bare monoclinic ZrO2(-111), C atom (in C2H6N; bonded to 3 H and N; C-N 1.43 Å) of reacted Zr(NMe2)4 (split into C6H18N3Zr (on O and Zr) and C2H6N (on Zr)), coverage 0.75 per nm² by PBEsol ΔSCF on r2SCAN+rVV10 geometries (remark: not checked against measurements; other products may be lower) → C 1s core-level binding-energy shift relative to C bonded to 3 H and N in gaseous Zr(NMe2)4, averaged over 8 such atoms -0.55 eV
monoclinic HfO2, Cu_i–La_Hf complex, charge -1, spin 1/2, about C1 symmetry, nucleus: Hf with 7 O at 2.03 to 2.29 Å, 4.31 Å from the atom with the most spin by PBEsol on HSE06 geometries (remark: hardly checked against measurements for such a metal; this charge is never the stable one; the orbital term is left out, and may be large; the isotropic part lacks core polarization) → ¹⁷⁷Hf Fermi contact hyperfine interaction 53.5 MHz, dipolar ¹⁷⁷Hf hyperfine coupling constant T (A∥ = a_iso + 2T) 1.65 MHz
tetragonal SnO, Y_Sn–Y_Sn complex, charge 0, atom: Y with 5 O at 2.17 to 2.28 Å, part of the defect by DFT-r2SCAN → QTAIM atomic charge of Y in the ground state 2.17 e
wurtzite ZnO, C_O, μ_tot(q = +4) = 0 μB, μ_tot(q = +3) = 1 μB by DD-r2SCAN (remark: the same atoms are lower as another defect; one charge is never the lowest (negative U); an unsure charge correction) → (4+/3+) charge transition level above the VBM 1.81 eV, (4+/3+) charge transition level below the CBM 1.54 eV
α-cristobalite SiO2(101) slab terminated by 2.4 Me3SiO and 2.4 OH groups per nm² of surface, C atom (in a molecule with no bond to the surface; bonded to 2 H, N and C) of intact adsorbed (3-aminopropyl)triethoxysilane, θ = 0.61 nm⁻² by HSE06 ΔSCF on r2SCAN+rVV10 geometries (remark: its lab check passed, but had no case like this; one of several forms of this termination) → binding energy Eb of the carbon 1s level with respect to the vacuum level of the surface without adsorbates (calibrated to one measured line) 290.47 eV
interstitial Si near the interface of Si4O5N2 on Si(001), 4.4 Å into the amorphous Si4O5N2 from interface 1, bonded to 1 N + 1 O at charge +2, bonded to 1 H + 1 N + 1 O + 1 Si at charge 0 by HISS (remark: one site in one model; one charge is only metastable; the defect moves or rebonds away from this site; the same calculation in HSE06 missed its lab check) → +2/0 trap level above the silicon valence band edge -1.04 eV, +1/0 trap level above the silicon valence band edge -1.50 eV
ZrSiO4 [I41/amd], N on O's site, with the pure elements as reservoirs by rev-vdW-DF2 with HSE06 band edges (remark: not checked against measurements) → formation energy with the Fermi level at midgap 4.48 eV, stable charge state q at midgap EF -1 e
aluminum substituting for hafnium near the interface of amorphous HfO2 on amorphous Al2O3, at a depth of 5.5 Å in amorphous HfO2 from interface 2, 6-fold coordinated by O by DFT-HSE06 (remark: one site in one model; involves a charge at which the stack's own anions bond to each other; this method missed its lab check) → thermodynamic transition level ε(+1/-1) relative to the valence band maximum of amorphous HfO2 1.11 eV, (+1/-1) charge transition level below the CBM of amorphous HfO2 4.45 eV, thermodynamic transition level ε(+1/-1) relative to the valence band maximum of amorphous Al2O3 0.84 eV, (+1/-1) charge transition level below the CBM of amorphous Al2O3 4.59 eV